Simulation summary

When a complex of a Ge atom occupying a Ga lattice site and a Ga vacancy in α-gallium nitride (charge 0, spin 1, about C1 symmetry, nucleus: Ga with 4 N at 1.92 to 1.95 Å, 1.93 Å from the atom with the most spin) is calculated with HSE06 hybrid DFT (remark: the isotropic part lacks core polarization), the smallest-magnitude principal value of the ⁶⁹Ga hyperfine tensor is -45.1 MHz, the intermediate-magnitude principal value of the ⁶⁹Ga hyperfine tensor is -48.9 MHz and the principal value of A(⁶⁹Ga) with the greatest magnitude is -50.4 MHz.